Simulation summary

When an isolated slab of 7 cation layers cleaved from bulk α-Al<sub>2</sub>O<sub>3</sub> (corundum, R-3c) along the (0001) plane (In-doped, 1 In for Al per 78 Å² cell, dopants in the second cation plane, bare, 2 × 2 lateral supercell, indexing cell 4.8 × 4.8 × 13.0 Å) is calculated with PBEsol on r²SCAN+rVV10 geometries (remark: the same calculation in r2SCAN+rVV10 missed its lab check), the E(In at site) − E(In at mid-film), negative if favorable is -0.126 eV per In.
When a freestanding (10-10)-oriented film of wurtzite GaN (P63mc, 6 cation layers thick) (2×1 cell with bare faces: 1 In substituted for Ga, 33 Å² cell, dopant layer = outermost cation layer) is calculated with one-shot HSE06 on r²SCAN+rVV10 orbitals and geometries (remark: the same calculation in r2SCAN+rVV10 missed its lab check), the E(In at site) − E(In at mid-film), negative if favorable is -0.176 eV per In.